DFT results

According to r²SCAN, Ta2Si2O8(SO4) (Cc) has an average volume per atom of 14.7 Å^3/atom.

At the r²SCAN level, CaCd2In (Cmcm) shows an average Bader volume of Ca of 15.8 Å³, an average Bader volume of Cd of 27.7 Å³ and an average Bader volume of In of 29.4 Å³.